DFT results

According to PBEsol ΔSCF on r²SCAN+rVV10 geometries, an Al atom (bonded to 2 C and Cl) of intact adsorbed AlMe2Cl on bare Al(111) slab (coverage 0.91 per nm²) (remark: not checked against measurements) has a ΔEB(Al 2p3/2) relative to Al bound to 2 C and Cl in gaseous Me2AlCl, after adding the work function Φ of the adsorbate-free surface of -3.35 eV.

At the RPBE//r²SCAN+rVV10 level, the etch step *NiF + *F → NiF2(g) (the Ni is an adatom, and takes F from the terrace) on NiAl(110) with a terrace F coverage of 1.1 nm⁻² (0.92 nm² cell) (remark: not checked against measurements; the saddle may be that of another motion) shows a kinetic barrier of 0.14 eV and a reverse activation energy from the adsorbed products of 0.02 eV.

According to r²SCAN on r²SCAN+rVV10 geometries, a Ga atom (in Cl2Ga; bonded to 2 Cl, and to 2 O of the surface) of reacted GaCl3 (split into Cl2Ga (on O) and Cl (on Zn)) on amorphous InGaZnO₄ with 6.9 OH groups/nm² (coverage 0.86 per nm²) (remark: one small patch, and a learned potential made the glass; the surface is metastable, as it has a lower form; other products may be lower) has a Ga Bader charge (ground state) of 1.75 e, a Bader charge of Ga with the core hole (hole charge included) of 2.09 e and a core-hole-induced increase in the adsorbate's Bader electron count (overestimates CT) of 0.29.

According to r²SCAN, the (22-41) twin boundary in WC-type WC has a nearest-neighbor C-C distance (shortest) of 2.46 Å, a smallest distance between an carbon atom and any tungsten atom of 2.02 Å and a nearest-neighbor W-W distance (shortest) of 2.67 Å.

According to r²SCAN with HSE06 band edges, a Zr substitutional on Zn in zincblende zinc selenide (space group F4̄3m, #216) (in the growth that favours it most, with chemical potentials relative to the elements of -1.49 eV for Zr and -0.04 eV for Zn) (remark: not checked against measurements) has a formation energy E_f of the defect with charge +2 for a Fermi level at the top of the valence band of -0.99 eV, a formation energy E_f of the defect with charge +1 for a Fermi level at the top of the valence band of 0.36 eV, a formation energy E_f of the defect with charge 0 for a Fermi level at the top of the valence band of 2.52 eV and a ΔHf (EF = E_VBM + Eg/2) of 1.43 eV.

According to LAK on r²SCAN geometries, an O atom (bonded to 3 In and 1 Zn at 2.04 to 2.23 Å) in non-crystalline In–Ga–Zn oxide with [In]:[Ga]:[Zn] = 2:1:1 (defect-free, quenched sample 6) (remark: such values missed their lab check; a learned potential made the glass) has a ¹⁷O quadrupolar coupling constant C_Q of -1.69 MHz.

According to LDA, tetragonal HfO₂ (P42/nmc) in which aluminum takes 12.5% of the metal sites by successively filling neighboring metal planes normal to the polar phase's c axis and is compensated by vacancies at 3.12% of the oxygen positions (stress-free, Hf28Al4O62 cell) (remark: not checked against measurements; the tetragonal cell is distorted, and is tetragonal only on average) has a calculated band gap (counting any defect levels) of 4.3 eV.

According to PBE0-D3(BJ)//ωB97X-D3(BJ), bond scission in a free RuH₂(CO)₄ molecule to form RuH₂(CO)₃ and CO (remark: not checked against measurements) has a dissociation energy at 0 K of 1.66 eV.

According to ωB97X-D3(BJ), the transition state for conversion of Rh(CH₂CHCH₂)(CO)₂ and HI into RhI(CO)₂ and CH₃CHCH₂ by homogeneous vapor-phase protonolysis (singlet path, step 1 of 2) has an imaginary frequency ν‡ (absolute value) of 168 cm^-1, a length of the additional Rh-H bond between the two reactants of 1.67 Å, a bond order (Mayer) of the additional Rh···H bonding interaction between the reactants of 0.45 and a Hirshfeld partial charge summed over the first reactant's atoms of 0.15 e.

According to HSE06 + Boltzmann transport with a constant relaxation time, YAlGe (space group Cmcm, #63) (r2SCAN structure, axes a < c < b) (remark: the same calculation in r2SCAN missed its lab check on Hall coefficients for a constant mean free path; a component's sign depends on the scattering that is assumed; so anisotropic that a polycrystal's value can lie far from the mean) has a weak-field ordinary Hall coefficient at 295 K with the magnetic field along the a axis of -0.861 ×10⁻¹⁰ m³/C, an ordinary Hall coefficient for B ∥ b and ωcτ ≪ 1 at 295 K (RH < 0 for electrons) of -3.77 ×10⁻¹⁰ m³/C, an initial slope dρ_H/dB of the ordinary Hall resistivity at 295 K for B ∥ c (negative if electron-like) of 7.61 ×10⁻¹⁰ m³/C and a 295 K ordinary Hall coeff. (low field, avg. over directions, − for electrons, + for holes) of 0.993 ×10⁻¹⁰ m³/C.

According to TASK on r²SCAN geometries, Si3Ge (P-4m2) with In on 4.17% of the Si sites (1.5×10²¹ cm⁻³) (ordered alloy, periodic array of neutral dopants, site beside 2 Si and 2 Ge, at the undoped r2SCAN lattice, site symmetry mm2, no spin-orbit coupling) (remark: not checked against measurements; another form is close in energy, and other methods may prefer it) has an energy of the VBM above the Fermi level for the undoped host at the same hole concentration, assuming rigid bands of 0.479 eV and a rigid-band density of states at the Fermi level of the undoped host at the same hole concentration of 5.3e+21 per eV per cm³.

According to transition-state theory on HSE06-D3(BJ)//r²SCAN+rVV10, the reaction PH* → P* + H* (decomposition of an adsorbed fragment; the group's H moves to a surface Ge atom that is two bonds from its site) bridging the two atoms of one dimer (Ge and Ge) on otherwise clean Si(001)-2×1, with its top layer of Ge (2.36 nm² cell) (remark: r2SCAN+rVV10 missed its lab check on barriers) has a base-10 logarithm of the barrier-crossing rate constant in s⁻¹ at 400 °C of 1.5, a base-10 logarithm of the barrier-crossing rate constant in s⁻¹ at 600 °C of 4.1, a base-10 logarithm of the barrier-crossing rate constant in s⁻¹ at 800 °C of 5.7 and a base-10 logarithm of the barrier-crossing rate constant in s⁻¹ at 1000 °C of 6.9.

At the r²SCAN level, V_As near the interface of Al₂O₃ with cation-terminated In₀.₅Ga₀.₅As(001) (1.9 Å into the In0.5Ga0.5As from interface 2, the lower cation-terminated (001) face of In0.5Ga0.5As against Al2O3, at a site bonded to 2 Ga + 2 In) (remark: one site in one model; includes a wider rearrangement of the stack; the same calculation in HSE06 missed its lab check) shows an effective Hubbard correlation energy U of the defect at charge 0 of -0.11 eV and an effective Hubbard correlation energy U of the defect at charge -1 of 0.92 eV.

At the rev-vdW-DF2 level, the Ir_5 cluster on a 1T-PtSe₂ monolayer (unreacted with the surface) (remark: the same calculation in r2SCAN+rVV10 missed its lab check; rests on an intact structure that is metastable against reacting with the surface) shows an energy of the heaped or upright form less the flat-lying form of -1.20 eV.

According to transition-state theory on RPBE with PBEsol's prefactor, a lone Rh ad-atom on W(211) (remark: the same calculation in r2SCAN+rVV10 missed its lab check on barriers) has a k_hop,2 per path, second-easiest direction (T = 25 °C) of 1.1e-09 s⁻¹, a k_hop,2 per path, second-easiest direction (T = 100 °C) of 1.9e-05 s⁻¹, a k_hop,2 per path, second-easiest direction (T = 250 °C) of 1.3 s⁻¹ and a k_hop,2 per path, second-easiest direction (T = 400 °C) of 620 s⁻¹.

According to r²SCAN+rVV10, an N atom (in C6H18N3Sn; bonded to 2 C and Sn) of reacted Sn(NMe2)4 (split into C6H18N3Sn (on Rh) and C2H6N (on Rh)) on bare Rh(111) (coverage 1.01 per nm²) (remark: other products may be lower) has a minimum N–C bond length of 1.44 Å, a longest N–C bond of 1.45 Å, a d_N-Sn of 2.07 Å and a height z (z = 0 at the top heavy atom of the adsorbate-free surface) of 4.3 Å.